formula  space group  system  functional  result
SrAu2Sn2  P21/m  -  DFT-r2SCAN  lowest q = 0 optical phonon frequency ν_opt (minus sign if imaginary) 25.81 cm-1
In3PSb2  P3m1  -  PET-OMat-S+D3(BJ) (machine-learned potential)  lowest q = 0 optical phonon frequency ν_opt (minus sign if imaginary) 16.59 cm-1
Mg2C  Fm-3m  (110) plane strained biaxially by +0.75%  r²SCAN+D4  lowest q = 0 optical phonon frequency ν_opt (minus sign if imaginary) 373.8 cm-1; average ε_∞ 7.799; direction-averaged n(0) 2.793
TiCu3In4  P4/mmm  -  DFT-PBEsol  lowest q = 0 optical phonon frequency ν_opt (minus sign if imaginary) 52.38 cm-1